HSE06 run on tetragonal strontium ruthenium oxide (SrRuO3) in I4/mcm, Ru-site Hf, 1 out of 8 finished: total magnetization of the cell = 14 Bohr magnetons, largest on-site spin moment = 1.386 Bohr magnetons
r2SCAN run on kesterite-type Cu2ZnGeS4, Cu-site Se (site 2 of 2), 1 out of 8 finished: total magnetization of the cell = 1 Bohr magnetons, largest on-site spin moment = 0.241 Bohr magnetons
r2SCAN+D3(BJ) run on orthorhombic LuH2O2Cl in Pnma, O-site N (site 2 of 2), doped with 6.25% nitrogen finished: total magnetization of the cell = 1 Bohr magnetons
MGGAC run on triclinic P2S7 in P-1, S-site Sb (site 3 of 7), 1 out of 28 finished: total magnetization of the cell = 1 Bohr magnetons, largest on-site spin moment = 0.366 Bohr magnetons